First-principles data

Ti$_{2}$P$_{3}$ (R$\bar{3}$m, #166), (10$\bar{1}$4) slab by r²SCAN → specific surface energy 0.82 J/m^2
CsRb(SH)(SeH) (Pm, #6), (100) slab by r2SCAN+rVV10 → specific surface energy 0.17 J/m^2
Hf$_{2}$RuPdAs$_{2}$ (I$\bar{4}$2d, #122), (112) slab by r²SCAN (remark: may be polar) → specific surface energy 1.76 J/m^2
Y$_{2}$O$_{2}$Te (I4/mmm, #139), (103) slab by r2SCAN+rVV10 → specific surface energy 0.97 J/m^2
Mg$_{8}$Cd$_{16}$Zn$_{7}$PdO$_{32}$ (C2/m, #12), (001) slab by r²SCAN → specific surface energy 0.69 J/m^2
Ni$_{3}$GaGe$_{2}$Si$_{3}$ (Imm2, #44), (051) slab, spin polarization neglected by r²SCAN → specific surface energy 1.12 J/m^2
Al$_{2}$CS (C222, #21), (131) slab by r²SCAN → specific surface energy 1.52 J/m^2
Mg$_{2}$Cu$_{3}$Ge (P6$_{3}$/mmc, #194), (11$\bar{2}$3) slab by r²SCAN → specific surface energy 1.30 J/m^2
Mo$_{2}$FeB$_{2}$ (P4/mbm, #127), (100) slab by r²SCAN → specific surface energy 3.30 J/m^2
Ti3H (P-3m1), (0001) surface by r²SCAN → specific surface energy 0.83 J/m^2
inverse perovskite Sc$_{3}$InN, (110) slab by r²SCAN → specific surface energy 1.86 J/m^2
Sr$_{3}$ZnTe$_{4}$ (P$\bar{4}$2$_{1}$c, #114), (001) slab by r²SCAN → specific surface energy 0.41 J/m^2
Ni(HNO3)(NO3)2 (Pc), (001) surface by r2SCAN+U+rVV10 → specific surface energy 0.33 J/m^2
TiVMo (P3m1, #156), (20$\bar{2}$1) slab by r²SCAN → specific surface energy 2.48 J/m^2
Pt$_{8}$Ge (I4/mmm, #139), (301) slab by r²SCAN → specific surface energy 1.51 J/m^2
PtCu2Be9 (P-4m2), (103) surface by r²SCAN → specific surface energy 2.32 J/m^2
ZrPdAu2 (Pmmn), (101) surface by r²SCAN → specific surface energy 1.46 J/m^2
Ba$_{2}$Ag$_{2}$ZnO$_{2}$Se$_{2}$ (Cmce, #64), (510) slab by r²SCAN → specific surface energy 0.58 J/m^2
SbSeBr (P2$_{1}$/m, #11), (10$\bar{1}$) slab by r2SCAN+D4 (remark: perhaps lowered by a distortion) → specific surface energy 0.12 J/m^2
RbIn31 (I4/mmm), (110) surface by PBEsol → specific surface energy 0.40 J/m^2
Nb$_{3}$W$_{2}$Si$_{3}$C (C2/m, #12), (201) slab by r2SCAN+rVV10 → specific surface energy 2.76 J/m^2
V$_{32}$N$_{3}$ (P2/m, #10), (102) slab by r²SCAN → specific surface energy 2.70 J/m^2
TlMo$_{3}$Se$_{3}$ (P6$_{3}$/m, #176), (12$\bar{3}$0) slab by r²SCAN → specific surface energy 0.17 J/m^2
CsSc3Th2Se6 (R-3m), (0001) surface by r²SCAN → specific surface energy 0.34 J/m^2